Computed values

1. Mn₄ZnSnC₂ (space group P6̄m2), Sn-119 Moessbauer spectrometry: DFT (r2SCAN) Sn Mössbauer isomer shift with respect to CaSnO₃ or SnO₂ 2.14 mm/s, QS(Sn) 1.28 mm/s, V_zz at the Sn nucleus -15.5 ×10²¹ V/m², (V_xx − V_yy)/V_zz at the Sn site 0.00
2. Ag₂Ga₂Sn (space group P4/mbm), Sn-119 Moessbauer spectrometry: DFT (r2SCAN) Sn Mössbauer isomer shift with respect to CaSnO₃ or SnO₂ 2.77 mm/s, QS(Sn) 0.64 mm/s, V_zz at the Sn nucleus -7.67 ×10²¹ V/m², (V_xx − V_yy)/V_zz at the Sn site 0.00
3. Y₄SnBiSe₂ (space group P2/m), Sn-119 Moessbauer spectrometry: r2SCAN+rVV10 Sn Mössbauer isomer shift with respect to CaSnO₃ or SnO₂ 1.86 mm/s, QS(Sn) -0.08 mm/s, V_zz at the Sn nucleus 0.84 ×10²¹ V/m², (V_xx − V_yy)/V_zz at the Sn site 0.84
4. FeSnF4 (space group P-1), 119Sn Mössbauer spectrum: DFT (r2SCAN) Sn Mössbauer isomer shift with respect to CaSnO₃ or SnO₂ 3.86 mm/s, QS(Sn) 1.59 mm/s, V_zz at the Sn nucleus -18.9 ×10²¹ V/m², (V_xx − V_yy)/V_zz at the Sn site 0.30
5. NbCoSn (space group F4̄3m), Sn-119 Moessbauer spectrometry: DFT (r2SCAN) Sn Mössbauer isomer shift with respect to CaSnO₃ or SnO₂ 1.44 mm/s, QS(Sn) 0.00 mm/s
6. RhSn₄ (space group I4₁/acd), Sn-119 Moessbauer spectrometry: DFT (r2SCAN) Sn Mössbauer isomer shift with respect to CaSnO₃ or SnO₂ 2.28 mm/s, QS(Sn) -1.00 mm/s, V_zz at the Sn nucleus 11.0 ×10²¹ V/m², (V_xx − V_yy)/V_zz at the Sn site 0.79
7. Zr₅GaSn₃ (space group P6₃/mcm), Sn-119 Moessbauer spectrometry: DFT (r2SCAN) Sn Mössbauer isomer shift with respect to CaSnO₃ or SnO₂ 1.69 mm/s, QS(Sn) 0.82 mm/s, V_zz at the Sn nucleus -8.99 ×10²¹ V/m², (V_xx − V_yy)/V_zz at the Sn site 0.77
8. CuScSnTe₂Se (space group Cmcm), Sn-119 Moessbauer spectrometry: DFT (r2SCAN) Sn Mössbauer isomer shift with respect to CaSnO₃ or SnO₂ 3.77 mm/s, QS(Sn) -0.34 mm/s, V_zz at the Sn nucleus 4.13 ×10²¹ V/m², (V_xx − V_yy)/V_zz at the Sn site 0.04
9. SrIn₂Sn (space group P2₁/m), Sn-119 Moessbauer spectrometry: DFT (r2SCAN) Sn Mössbauer isomer shift with respect to CaSnO₃ or SnO₂ 2.07 mm/s, QS(Sn) -0.29 mm/s, V_zz at the Sn nucleus 3.34 ×10²¹ V/m², (V_xx − V_yy)/V_zz at the Sn site 0.43
10. NiIrSn2 (space group Pnnm), 119Sn Mössbauer spectrum: DFT (r2SCAN) Sn Mössbauer isomer shift with respect to CaSnO₃ or SnO₂ 1.74 mm/s, QS(Sn) -1.22 mm/s, V_zz at the Sn nucleus 14.3 ×10²¹ V/m², (V_xx − V_yy)/V_zz at the Sn site 0.45
11. La₂Co₂Sn₂C (space group C2/m), Sn-119 Moessbauer spectrometry: DFT (r2SCAN) Sn Mössbauer isomer shift with respect to CaSnO₃ or SnO₂ 1.84 mm/s, QS(Sn) -1.37 mm/s, V_zz at the Sn nucleus 15.2 ×10²¹ V/m², (V_xx − V_yy)/V_zz at the Sn site 0.74
12. LaFeSn (space group P4/nmm), Sn-119 Moessbauer spectrometry: DFT (r2SCAN) Sn Mössbauer isomer shift with respect to CaSnO₃ or SnO₂ 1.72 mm/s, QS(Sn) 0.18 mm/s, V_zz at the Sn nucleus -2.12 ×10²¹ V/m², (V_xx − V_yy)/V_zz at the Sn site 0.29